Calculated properties

According to rev-vdW-DF2//r2SCAN+rVV10, the reaction C5H10F3OSi* + H* → C5H11F3OSi at a full inhibitor layer of (dimethylamino)dimethyl(3,3,3-trifluoropropyl)silane (bound by SiMe2(C2H4CF3)(NMe2) + H* → SiC5H10F3* + C2H7N; 1.7 per nm²) on amorphous HfO2 with 6.7 OH per nm² (1.19 nm² cell) (remark: r2SCAN+rVV10 missed its lab check on layers' densities and losses; one patch of a glass that a learned potential made) has a reaction barrier of 0.70 eV, a reaction energy to the adsorbed products of 0.65 eV, a ΔEr (gaseous product desorbed) of 2.02 eV and a gaseous product desorption energy of 1.37 eV. According to transition-state theory on optB88-vdW//r2SCAN+rVV10, tris(methylcyclopentadienyl)yttrium adsorbed on a full inhibitor layer of aniline (bound by aniline → C6H6N* + ½ H2; 4.5 per nm²), less one molecule per cell, on bare TiN(100) surface (1.78 nm² surface unit cell) (remark: not checked against measurements; with estimated vibrations) has an Arrhenius activation energy of molecular desorption at 250 °C of 0.92 eV, a base-10 logarithm of the rate constant for desorption of the intact molecule in s⁻¹ at 150 °C of 7.3, a base-10 logarithm of the rate constant for desorption of the intact molecule in s⁻¹ at 250 °C of 9.4 and a base-10 logarithm of the rate constant for desorption of the intact molecule in s⁻¹ at 350 °C of 10.8. According to transition-state theory on r2SCAN+rVV10, the reaction O-[C3H9Si]* + AlH3(NMe3) → O-AlH2(NMe3)* + [C3H9Si]H (AlH3(NMe3) = trihydrido(trimethylamine)aluminium) at a full inhibitor layer of (dimethylamino)trimethylsilane (bound by SiMe3(NMe2) + H* → SiC3H9* + C2H7N; 0.7 per nm²) on methylated amorphous SiO2 (a model of SiOCH), with 2.8 Si-CH3 and 1.4 OH per nm² (1.45 nm² cell, gas at 10 Pa) (remark: not checked against measurements; an unconfirmed saddle; one patch of a glass that a learned potential made; the slab may have a lower form; with estimated vibrations) has a log10(net TOF / s⁻¹) at 150 °C, without competing reactions of -6.8, a log10(net TOF / s⁻¹) at 250 °C, without competing reactions of -5.9 and a log10(net TOF / s⁻¹) at 350 °C, without competing reactions of -5.2. According to rev-vdW-DF2//r2SCAN+rVV10, the reaction [C8H17S]* + HfCp(NMe2)3 → NMe2* + [C8H17S]Hf(C5H5)(NMe2)2 (HfCp(NMe2)3 = (cyclopentadienyl)tris(dimethylamido)hafnium) at a full inhibitor layer of 1-octanethiol (bound by OctSH → C8H17S* + ½ H2; 5.7 per nm²), less one molecule per cell, on bare Ru(0001) surface (1.57 nm² surface unit cell) (remark: not checked against measurements; from a constrained structure, not a true saddle; the reference layer relaxed to a lower form) has a ΔETS (vs. separated reactants) of 5.47 eV and an activation barrier from the adsorbed state of 6.01 eV.